Simulation summary

Compound  Space group  Case  Functional  Density of states within about 0.4 eV of the Fermi level [states/eV per atom]
Cu4La2CaSi4  Immm  neutral La vacancy (V_La), 33-atom supercell  DFT-r2SCAN  0.447